Computed values

Task: estimate the HSE06 result for a strontium-for-hafnium substitution in monoclinic HfO2 (remark: the host may rearrange around Sr_Hf(+2)).
Answer: total magnetic moment in charge state +2 2 μB